{"compound": "trigonal GaInP2", "space_group": "P3m1", "system": "1/1 superlattice", "method": "HSE06", "bulk modulus [GPa]": 80}
{"compound": "tetragonal HgBeGe2As4", "space_group": "I-4", "method": "MACE-MPA-0 (machine-learned potential)", "bulk modulus [GPa]": 62}